## polar orthorhombic (Pca21) Hf<sub>0.5</sub>Zr<sub>0.5</sub>O<sub>2</sub> with Be on 3.12% of the cation sites and compensating vacancies on 1.56% of the O sites, (001) film at 0% biaxial strain, one quasi-random Zr16Hf15BeO63 cell, single domain, axis 1 the long one and 3 along the polarization as counted from fluorite
r2SCAN meta-GGA results
remark: not checked against measurements
stiffness coefficient C11: 346 GPa
stiffness coefficient C22: 384 GPa
stiffness coefficient C33: 377 GPa
stiffness coefficient C23: 124 GPa
stiffness coefficient C13: 100 GPa
stiffness coefficient C12: 133 GPa

## polar orthorhombic (Pca21) Hf<sub>0.5</sub>Zr<sub>0.5</sub>O<sub>2</sub> with Ga on 6.25% of the cation sites and compensating vacancies on 1.56% of the O sites, (111) film at 0% biaxial strain, one quasi-random Hf15Zr15Ga2O63 cell, single domain, axis 1 the long one and 3 along the polarization as counted from fluorite
DFT-LDA results
remark: not checked against measurements
stiffness coefficient C11: 364 GPa
stiffness coefficient C22: 399 GPa
stiffness coefficient C33: 398 GPa
stiffness coefficient C23: 140 GPa
stiffness coefficient C13: 122 GPa
stiffness coefficient C12: 153 GPa

## polar orthorhombic (Pca21) ZrO2 with N on 3.12% of the anion sites and compensating vacancies on 1.56% of the O sites, (111) film at 0% biaxial strain, Zr32O61N2 cell, single domain, axis 1 the long one and 3 along the polarization as counted from fluorite
r2SCAN+rVV10 results
remark: not checked against measurements
stiffness coefficient C11: 375 GPa
stiffness coefficient C22: 387 GPa
stiffness coefficient C33: 387 GPa
stiffness coefficient C23: 131 GPa
stiffness coefficient C13: 115 GPa
stiffness coefficient C12: 148 GPa

## polar orthorhombic (Pca21) Hf0.5Zr0.5O2 with N on 1.56% of the anion sites and F on 1.56% of the anion sites, stress-free, one quasi-random Hf16Zr16O62NF cell, single domain, axis 1 the long one and 3 along the polarization as counted from fluorite
r2SCAN+rVV10 results
remark: not checked against measurements
stiffness coefficient C11: 396 GPa
stiffness coefficient C22: 403 GPa
stiffness coefficient C33: 396 GPa
stiffness coefficient C23: 133 GPa
stiffness coefficient C13: 116 GPa
stiffness coefficient C12: 153 GPa

## polar orthorhombic (Pca21) HfO<sub>2</sub> with Cr on 6.25% of the cation sites and compensating vacancies on 1.56% of the O sites, stress-free, one quasi-random Hf30Cr2O63 cell, single domain, axis 1 the long one and 3 along the polarization as counted from fluorite
DFT (PBEsol) results
remark: not checked against measurements
stiffness coefficient C11: 357 GPa
stiffness coefficient C22: 382 GPa
stiffness coefficient C33: 366 GPa
stiffness coefficient C23: 127 GPa
stiffness coefficient C13: 110 GPa
stiffness coefficient C12: 144 GPa

## Mo-doped polar orthorhombic (Pca2_1) ZrO<sub>2</sub> with Mo on 12.5% of the cation sites and compensating vacancies on 6.25% of the cation sites, stress-free, one quasi-random Zr26Mo4O64 cell, single domain, axis 1 the long one and 3 along the polarization as counted from fluorite
HSE06 hybrid DFT results
remark: not checked against measurements; the polar phase is strongly distorted
stiffness coefficient C11: 189 GPa
stiffness coefficient C22: 310 GPa
stiffness coefficient C33: 313 GPa
stiffness coefficient C23: 112 GPa
stiffness coefficient C13: 57 GPa
stiffness coefficient C12: 85 GPa

## Sc-doped wurtzite GaN with Sc on 8.33% of cation sites, (0001) film at +2% biaxial strain, one quasi-random Ga44Sc4N48 cell, single domain
DFT-LDA results
remark: not checked against measurements
stiffness coefficient C11: 311 GPa
stiffness coefficient C12: 114 GPa
stiffness coefficient C13: 102 GPa
stiffness coefficient C33: 314 GPa
stiffness coefficient C44: 93 GPa

## orthorhombic Pca2_1 ZrO<sub>2</sub> doped with Si on 6.25% of the cation sites, with uncompensated vacancies on 3.12% of the O sites, stress-free, one quasi-random Zr30Si2O62 cell, single domain, axis 1 the long one and 3 along the polarization as counted from fluorite
r2SCAN+rVV10 results
remark: not checked against measurements
stiffness coefficient C11: 329 GPa
stiffness coefficient C22: 372 GPa
stiffness coefficient C33: 375 GPa
stiffness coefficient C23: 132 GPa
stiffness coefficient C13: 109 GPa
stiffness coefficient C12: 129 GPa

## wurtzite AlN with Ca on 33.3% of the cation sites and Ta on 16.7% of the cation sites, stress-free, one quasi-random Al24Ca16Ta8N48 cell, single domain
r2SCAN meta-GGA results
remark: not checked against measurements
stiffness coefficient C11: 191 GPa
stiffness coefficient C12: 101 GPa
stiffness coefficient C13: 91 GPa
stiffness coefficient C33: 136 GPa
stiffness coefficient C44: 68 GPa

## Lu-doped wurtzite GaN with Lu on 16.7% of cation sites, (0001) film at -1% biaxial strain, one quasi-random Ga40Lu8N48 cell, single domain
DFT-LDA results
remark: not checked against measurements
stiffness coefficient C11: 316 GPa
stiffness coefficient C12: 150 GPa
stiffness coefficient C13: 124 GPa
stiffness coefficient C33: 319 GPa
stiffness coefficient C44: 76 GPa

## wurtzite-type AlN with magnesium substituted on 8.33% and zirconium on 8.33% of the cation sites, (0001) film at +1% biaxial strain, one quasi-random Al40Mg4Zr4N48 cell, single domain
DFT-LDA results
remark: not checked against measurements
stiffness coefficient C11: 332 GPa
stiffness coefficient C12: 135 GPa
stiffness coefficient C13: 120 GPa
stiffness coefficient C33: 259 GPa
stiffness coefficient C44: 108 GPa

## wurtzite-type AlN with zinc substituted on 8.33% and hafnium on 8.33% of the cation sites, (0001) film at -2% biaxial strain, one quasi-random Al40Zn4Hf4N48 cell, single domain
r2SCAN meta-GGA results
remark: not checked against measurements
stiffness coefficient C11: 392 GPa
stiffness coefficient C12: 167 GPa
stiffness coefficient C13: 119 GPa
stiffness coefficient C33: 374 GPa
stiffness coefficient C44: 97 GPa

## Mg-doped wurtzite ZnO with Mg on 50% of cation sites, (0001) film at -1% biaxial strain, one quasi-random Zn24Mg24O48 cell, single domain
DFT-LDA results
remark: not checked against measurements
stiffness coefficient C11: 214 GPa
stiffness coefficient C12: 128 GPa
stiffness coefficient C13: 113 GPa
stiffness coefficient C33: 213 GPa
stiffness coefficient C44: 42 GPa

## HfO<sub>2</sub>:(Sc,P) in the polar Pca2₁ phase, on 9.38% and 9.38% of cation sites respectively, stress-free, one quasi-random Hf26Sc3P3O64 cell, single domain, axis 1 the long one and 3 along the polarization as counted from fluorite
DFT-LDA results
remark: not checked against measurements
stiffness coefficient C11: 302 GPa
stiffness coefficient C22: 300 GPa
stiffness coefficient C33: 337 GPa
stiffness coefficient C23: 133 GPa
stiffness coefficient C13: 107 GPa
stiffness coefficient C12: 110 GPa

## polar orthorhombic HfO<sub>2</sub> (space group Pca2_1) with 6.25% of the cations replaced by La and 3.12% of the anions replaced by F, stress-free, one quasi-random Hf30La2O62F2 cell, single domain, axis 1 the long one and 3 along the polarization as counted from fluorite
DFT-LDA results
remark: not checked against measurements
stiffness coefficient C11: 387 GPa
stiffness coefficient C22: 398 GPa
stiffness coefficient C33: 386 GPa
stiffness coefficient C23: 144 GPa
stiffness coefficient C13: 130 GPa
stiffness coefficient C12: 164 GPa

## ZrO<sub>2</sub>:(La,Ta) in the polar Pca2₁ phase, on 6.25% and 6.25% of cation sites respectively, (001) film at 0% biaxial strain, one quasi-random Zr28La2Ta2O64 cell, single domain, axis 1 the long one and 3 along the polarization as counted from fluorite
r2SCAN meta-GGA results
remark: not checked against measurements
stiffness coefficient C11: 314 GPa
stiffness coefficient C22: 372 GPa
stiffness coefficient C33: 361 GPa
stiffness coefficient C23: 127 GPa
stiffness coefficient C13: 96 GPa
stiffness coefficient C12: 125 GPa

## wurtzite-type AlN with magnesium substituted on 16.7% and zirconium on 16.7% of the cation sites, (0001) film at 0% biaxial strain, one quasi-random Al32Mg8Zr8N48 cell, single domain
DFT (PBEsol) results
remark: not checked against measurements
stiffness coefficient C11: 286 GPa
stiffness coefficient C12: 136 GPa
stiffness coefficient C13: 119 GPa
stiffness coefficient C33: 208 GPa
stiffness coefficient C44: 90 GPa

## polar orthorhombic (Pca21) Hf0.5Zr0.5O2 with Al on 12.5% of the cation sites and F on 6.25% of the anion sites, stress-free, one quasi-random Hf14Zr14Al4O60F4 cell, single domain, axis 1 the long one and 3 along the polarization as counted from fluorite
HSE06 hybrid DFT results
remark: not checked against measurements; a more distorted form of the stress-free polar phase is lower
stiffness coefficient C11: 221 GPa
stiffness coefficient C22: 369 GPa
stiffness coefficient C33: 356 GPa
stiffness coefficient C23: 119 GPa
stiffness coefficient C13: 39 GPa
stiffness coefficient C12: 95 GPa

## polar orthorhombic (Pca21) Hf<sub>0.5</sub>Zr<sub>0.5</sub>O<sub>2</sub> with Sm on 6.25% of the cation sites and compensating vacancies on 1.56% of the O sites, stress-free, one quasi-random Hf15Zr15Sm2O63 cell, single domain, axis 1 the long one and 3 along the polarization as counted from fluorite
DFT (PBEsol) results
remark: not checked against measurements
stiffness coefficient C11: 354 GPa
stiffness coefficient C22: 364 GPa
stiffness coefficient C33: 358 GPa
stiffness coefficient C23: 122 GPa
stiffness coefficient C13: 114 GPa
stiffness coefficient C12: 143 GPa

## Pca21-phase ZrO<sub>2</sub> doped with 3.12% La and 3.12% Gd (cation-site basis) and containing 1.56% compensating O vacancies (O-site basis), stress-free, one quasi-random Zr30LaGdO63 cell, single domain, axis 1 the long one and 3 along the polarization as counted from fluorite
r2SCAN meta-GGA results
remark: not checked against measurements
stiffness coefficient C11: 335 GPa
stiffness coefficient C22: 355 GPa
stiffness coefficient C33: 357 GPa
stiffness coefficient C23: 116 GPa
stiffness coefficient C13: 100 GPa
stiffness coefficient C12: 128 GPa

## wurtzite AlN with Ca on 25% of the cation sites and Ta on 12.5% of the cation sites, stress-free, one quasi-random Al30Ca12Ta6N48 cell, single domain
r2SCAN meta-GGA results
remark: not checked against measurements
stiffness coefficient C11: 236 GPa
stiffness coefficient C12: 112 GPa
stiffness coefficient C13: 96 GPa
stiffness coefficient C33: 134 GPa
stiffness coefficient C44: 65 GPa

## wurtzite-type GaN with calcium substituted on 16.7% and tantalum on 8.33% of the cation sites, stress-free, one quasi-random Ga36Ca8Ta4N48 cell, single domain
r2SCAN+rVV10 results
remark: not checked against measurements
stiffness coefficient C11: 262 GPa
stiffness coefficient C12: 123 GPa
stiffness coefficient C13: 107 GPa
stiffness coefficient C33: 252 GPa
stiffness coefficient C44: 66 GPa

## polar orthorhombic (Pca21) HfO2 with Sc on 6.25% of the cation sites, compensating vacancies on 1.56% of the O sites and uncompensated vacancies on 3.12% of the O sites, stress-free, one quasi-random Hf30Sc2O61 cell, single domain, axis 1 the long one and 3 along the polarization as counted from fluorite
DFT-LDA results
remark: not checked against measurements
stiffness coefficient C11: 398 GPa
stiffness coefficient C22: 386 GPa
stiffness coefficient C33: 375 GPa
stiffness coefficient C23: 135 GPa
stiffness coefficient C13: 132 GPa
stiffness coefficient C12: 165 GPa

## polar orthorhombic (Pca21) Hf0.5Zr0.5O2 with Mg on 3.12% of the cation sites and compensating vacancies on 1.56% of the O sites, (001) film at +1% biaxial strain, one quasi-random Zr16Hf15MgO63 cell, single domain, axis 1 the long one and 3 along the polarization as counted from fluorite
r2SCAN meta-GGA results
remark: not checked against measurements
stiffness coefficient C11: 293 GPa
stiffness coefficient C22: 375 GPa
stiffness coefficient C33: 373 GPa
stiffness coefficient C23: 116 GPa
stiffness coefficient C13: 83 GPa
stiffness coefficient C12: 100 GPa